* Ba3SnO (space group Imma), (100) surface: r²SCAN+rVV10 surface energy 0.65 J/m²
* Cu1 Si1 Sr1 (space group P6_3/mmc, No. 194), (0001) surface: r²SCAN+rVV10 surface energy 1.31 J/m²
* N2 Os1 (space group Pnnm, No. 58), (111) surface: r²SCAN surface energy 1.80 J/m²
* Al4 Ca1 Co2 Si3 (space group P-3m1, No. 164), (01-11) surface, treated as non-magnetic: r²SCAN surface energy 1.28 J/m²
* H1 Pb1 Pd3 (space group Pm-3m, No. 221), (111) surface: r²SCAN+rVV10 surface energy 0.85 J/m²
* Al1 Th1 (space group Cmcm, No. 63), (010) surface: PBE surface energy 0.94 J/m²
* CsCl-type PdBe, (110) surface: PBE surface energy 1.72 J/m²
* Ge2 K1 Pd1 Pt1 (space group I4mm, No. 107), (001) surface, same orientation, cut at a different position: r²SCAN+rVV10 surface energy 0.73 J/m²
* Zr5Te4 (space group I4/m), (120) surface: r²SCAN+rVV10 surface energy 0.84 J/m²
* Bi1 Nb1 Ta2 (space group P4/nmm, No. 129), (001) surface: r²SCAN+rVV10 surface energy 0.30 J/m²
* La2In (space group P63/mmc), (0001) surface: r²SCAN+rVV10 surface energy 0.97 J/m²
* Ac1 Ga1 Pd1 Si2 (space group I4mm, No. 107), (112) surface: r²SCAN surface energy 1.02 J/m²
* Ba1 Pb2 Rh2 (space group I4/mmm, No. 139), (103) surface: PBE surface energy 0.51 J/m²
* Al6 As8 Be1 Zn1 (space group P3m1, No. 156), (0001) surface: r²SCAN surface energy 0.61 J/m²
* As1 Te1 Zr1 (space group Immm, No. 71), (011) surface: r²SCAN+rVV10 surface energy 0.52 J/m²
* CsLaRh4Ge4 (space group P4/nmm), (001) surface: r²SCAN surface energy 0.33 J/m²
* Hf2 S6 Tl1 Zr1 (space group C2/m, No. 12), (001) surface, same orientation, cut at a different position: r²SCAN surface energy 0.15 J/m²
* Ba1 Rh2 (space group P6/mmm, No. 191), (10-12) surface: PBE surface energy 0.89 J/m²
* La4 Lu1 (space group I4/m, No. 87), (121) surface: r²SCAN+rVV10 surface energy 0.94 J/m²
* TiAl3-type Pd3In, (101) surface: r²SCAN+rVV10 surface energy 1.94 J/m²
* Hf9Pb4C6 (space group P-3m1), (0001) surface: r²SCAN+rVV10 surface energy 0.30 J/m²
* Li1 Pt1 (space group Pm-3m, No. 221), (100) surface: PBE surface energy 1.33 J/m²
* β-Ta2N, (20-21) surface: r²SCAN surface energy 2.95 J/m²
* Ba2 Cu13 Sc2 (space group P3m1, No. 156), (0001) surface: r²SCAN surface energy 0.16 J/m²
* Be12 Ca2 Hf5 (space group R-3m, No. 166), (0001) surface: r²SCAN surface energy 0.45 J/m²
* Pd1 Pt2 Si1 (space group I4/mcm, No. 140), (110) surface: r²SCAN surface energy 1.70 J/m²
* BaSc3Sb2 (space group P4/nmm), (001) surface: PBE surface energy 0.14 J/m²
* As2 Rb3 Tl1 (space group Ibam, No. 72), (112) surface: r²SCAN+rVV10 surface energy 0.36 J/m²
* Cs1 Ge1 Pt1 Rb1 (space group P2_1/m, No. 11), (010) surface: r²SCAN+rVV10 surface energy 0.38 J/m²
* ErPt2Si2 (space group I4/mmm), (103) surface: r²SCAN surface energy 1.22 J/m²
* B1 Pr1 S3 (space group Pna2_1, No. 33), (100) surface: r²SCAN surface energy 0.41 J/m²
* SrMg2Pd (space group Cmcm), (130) surface: r²SCAN+rVV10 surface energy 0.81 J/m²